Calculated properties

Cr2VC2 (Cmcm) by PBEsol → density ρ 6.64 g/cm3, E_hull (compound itself excluded from the hull) 87 meV/atom, density of states at the Fermi level 0.70 per eV per atom
Zr2W3Al (Amm2) by r2SCAN → density ρ 11.51 g/cm3, cohesion energy 6.68 eV/atom, density of states at the Fermi level 0.679 per eV per atom
Ta4CN (C2/m) by r2SCAN+rVV10 → density ρ 15.39 g/cm3, E_hull (compound itself excluded from the hull) 47 meV/atom, cohesion energy 8.51 eV/atom, density of states at the Fermi level 0.38 per eV per atom
CoHf6GeSb (P-6) by r2SCAN → density ρ 12.44 g/cm3, E_hull (compound itself excluded from the hull) 24 meV/atom, cohesion energy 6.00 eV/atom, density of states at the Fermi level 0.66 per eV per atom
Be2NiV2Si (Cmcm) by r2SCAN → density ρ 5.36 g/cm3, E_hull (compound itself excluded from the hull) 20 meV/atom, cohesion energy 4.86 eV/atom, density of states at the Fermi level 0.46 per eV per atom
TaSrN2 (R-3m) by r2SCAN → density ρ 9.35 g/cm3, E_hull (compound itself excluded from the hull) 144 meV/atom, cohesion energy 6.05 eV/atom, density of states at the Fermi level 0.34 per eV per atom
Zn2Zr4O (C2/m) by r2SCAN → density ρ 6.92 g/cm3, E_hull (compound itself excluded from the hull) 26 meV/atom, cohesion energy 5.10 eV/atom, density of states at the Fermi level 0.87 per eV per atom
Hf2InBiO8 (P2) by PBEsol → density ρ 8.88 g/cm3, E_hull (compound itself excluded from the hull) 57 meV/atom
ReW9 (P4/mmm) by r2SCAN → density ρ 19.35 g/cm3, E_hull (compound itself excluded from the hull) 20 meV/atom, cohesion energy 7.91 eV/atom, density of states at the Fermi level 0.50 per eV per atom
CoTi2 (I4/mcm) by PBEsol → density ρ 5.97 g/cm3, E_hull (compound itself excluded from the hull) 24 meV/atom, density of states at the Fermi level 1.38 per eV per atom
Zr18Mo8B3 (C2/m) by PBEsol → density ρ 7.48 g/cm3, E_hull (compound itself excluded from the hull) 73 meV/atom, density of states at the Fermi level 0.84 per eV per atom
Nb2GaN (P63/mmc) by r2SCAN → density ρ 8.10 g/cm3, E_hull (compound itself excluded from the hull) 82 meV/atom, cohesion energy 5.93 eV/atom, density of states at the Fermi level 0.28 per eV per atom